Formula & Symmetry & System & Theory & Remark & Spin-spin dipolar zero-field splitting parameter D [MHz] & Magnitude of the spin-spin contribution to the fine-structure parameter E [MHz] \\
\hline
diamond (carbon) & - & hydrogen–vacancy defect pair (H_i–V_C), charge state -1, S = 1, approximately C_3v symmetry & DD-PBE0 on HSE06 geometries & such values missed their lab check; not corrected for spin contamination & 3115 & 0.00 \\
4H-silicon carbide & No. 186 & magnesium substitutional on silicon (Mg_Si), 4H, q = 0, S = 1, Si(k) site, approx. Cs point group & PBEsol on HSE06 geometries & such values missed their lab check; not corrected for spin contamination; values under 150 MHz may be the supercell's & 1280 & 78 \\